Compound	Space group	Method	Result
stephanite (Ag$_5$SbS$_4$)	-	HSE06	ion-clamped dielectric constant 7.79; index of refraction (n) 2.79; birefringence magnitude 0.092; electronic zero-frequency reflectivity R(0) 0.223; electronic polarisability 35.2 Å³ per formula unit
cubic Rb$_2$NaCrF$_6$	Fm$\bar{3}$m, no. 225	r2SCAN+U	phonon free energy F$_{ph}$(50 K) 44 meV atom⁻¹; phonon free energy F$_{ph}$(100 K) 41 meV atom⁻¹; phonon free energy F$_{ph}$(200 K) 26 meV atom⁻¹; phonon free energy F$_{ph}$(298 K) 1 meV atom⁻¹; phonon free energy F$_{ph}$(600 K) -115 meV atom⁻¹; phonon free energy F$_{ph}$(1000 K) -327 meV atom⁻¹
orthorhombic TcP$_3$	Pnma, no. 62	r2SCAN	hole Fröhlich mass 0.86 mₑ; Fröhlich effective mass for electrons 0.84 mₑ
triclinic BaSr$_2$CuF$_8$	P$\bar{1}$, no. 2	r2SCAN	phonon free energy F$_{ph}$(50 K) 40 meV atom⁻¹; phonon free energy F$_{ph}$(100 K) 37 meV atom⁻¹; phonon free energy F$_{ph}$(200 K) 21 meV atom⁻¹; phonon free energy F$_{ph}$(298 K) -4 meV atom⁻¹; phonon free energy F$_{ph}$(600 K) -124 meV atom⁻¹; phonon free energy F$_{ph}$(1000 K) -341 meV atom⁻¹